Computed values

Task: estimate the PBE+U result for Nd₂Mn₃Sb₃O₁₄ (C2/m, monoclinic).
Answer: E_form -2.4 eV per atom

Task: estimate the DFT (r2SCAN) result for Ni₃Sn₂In₂ (C2/m, monoclinic).
Answer: E_form -0.2 eV per atom